PtIn [R-3m] / GGA-PBEsol / density of states within about 0.4 eV of the Fermi energy 0.376 states/eV per atom
MnFe2Ga3 [No. 65] / r2SCAN+rVV10 / density of states within about 0.4 eV of the Fermi energy 0.391 states/eV per atom / maximum atom-resolved spin moment 3.303 μB
PtGa [No. 221] / GGA-PBEsol / density of states within about 0.4 eV of the Fermi energy 0.425 states/eV per atom / highest Γ-point phonon frequency of the simulation cell 182.3 cm-1
TiRhNi2 [No. 123] / DFT-LDA / density of states within about 0.4 eV of the Fermi energy 0.878 states/eV per atom / spin polarization P close to the Fermi level -2.21 % / maximum atom-resolved spin moment 0.038 μB